formula & space group & case & theory & mean surface energy [J/m²] & filled surface states above valence top [eV] & empty surface states below conduction bottom [eV] & mean tensile surface stress averaged over directions [N/m] \\
\hline
F$_{6}$NiSrZn & P$\bar{3}$1c & (10$\bar{1}$1)-oriented surface, top layer F (out of SrF$_{2}$), then Zn, F, F, F and Ni and, on the other side, top layer F, then SrF (out of SrF$_{2}$) and Zn & r²SCAN+U & 0.69 & 0.45 & 0.43 & 0.1 \\